Calculated properties

compound	space group	case	theory	remark	result
PdZn3(111) slab	Pm-3m	6.6 Å thick film	WC	doubtful	DOS within ~0.2 eV of EF 0.417 states/eV per atom
ZrSe2	P63mc	sheet, 2 layers	HSE06+D3	-	CBM effective mass 0.38 m_e
Tl2ZnSiTe4	I-42m	-	vdW-DF2	-	calculated band gap Eg 0.6 eV
Cd2Zn3SSe4	R3m	In substituting for Cd (next to 3 S and 1 Se), 1 in 8	HSE	-	ΔE_sub 1.4 eV
Zr2MoB6	P6/mmm	-	LDA	-	DOS within ~0.4 eV of EF 0.369 states/eV per atom
GeSi2C2Sn	P1	neutral Sn-on-Ge antisite, 24-atom cell, from the pure elements	HSE	doubtful: it includes the strain energy of another functional's geometry	defect formation energy 1.9 eV
HfPdCuIn	F-43m	substitutional Ni impurity at the Pd site (NiPd), 1/8 substitution	HSE	-	DOS within ~0.4 eV of EF 0.291 states/eV per atom
NaBaAgSnSe4(100) slab	I-4	14.8 Å thick film	N12-SX	-	ionization potential (IP) 5.8 eV
Cd4ZnS5	Imm2	-	GGA-PBEsol	-	formation energy from the elements -0.6 eV/atom
Mn2Pd4SnSb	R-3m	substitutional Bi impurity at the Sb site (BiSb), 1/4 substitution	rev-vdW-DF2	-	DOS within ~0.4 eV of EF 0.499 states/eV per atom; spin polarization near the Fermi level -18.09 %; total spin magnetic moment of the cell 33.99 μB; highest spin moment of any atom 3.907 μB
SnGeO3	R-3	-	r2SCAN+rVV10	-	ρ 5.234 g/cm³; mean NN distance 1.995 angstrom; unit-cell edge length a 5.228 angstrom; length of lattice vector c 19.25 angstrom; average distance between Sn and its 3 nearest neighbours 2.070 angstrom; average distance between Ge and its 3 nearest neighbours 1.976 angstrom
CrCo2(001) slab	Cmcm	9.8 Å thick film	r²SCAN	doubtful	work function 4.6 eV
calcium sulphate	I41/a	neutral S vacancy (VS), simulation box of 24 atoms	PBEsol+SOC	-	total spin magnetic moment of the cell 2 μB; highest spin moment of any atom 0.468 μB; largest absolute orbital contribution to an atom's magnetic moment 0.007 μB
Sc3CuAl2	P4/mmm	(101) surface, 9.2 Å film	vdW-DF3-opt2	-	work function 3.8 eV
Mg6Pt2Ag	P-3m1	-	SevenNet-0 (machine-learned potential)	-	polycrystalline shear modulus in the Voigt-Reuss-Hill approximation 11.10 GPa; E_Hill 31.72 GPa; C11 106.0 GPa; C12 76.25 GPa; C13 45.38 GPa; C33 127.3 GPa
Hf2S2SeTe	P1	P substituting for S (site 2 of 4), 1 in 8	HSE06+D3(BJ)	-	DOS within ~0.4 eV of EF 0.146 states/eV per atom